First-principles data

compound & symmetry & system & method & result & lab value \\
\hline
V$_{2}$MoPd (110) & P4/mmm & 4.3 Å thick layer & r²SCAN+SOC & calculated band-gap energy 0.00 eV & - \\
ferroelectric lithium niobate & R3c & In-for-Nb substitution (InNb), substituted fraction x = 1/8 & AM05 & calculated largest eigenvalue gap in the neighborhood of the Fermi level 3.025 eV; calculated HOMO-LUMO energy gap ΔE$_{HL}$ 0.195 eV & undoped LiNbO3 (R3c): band gap 4.0 eV (approximate value) \\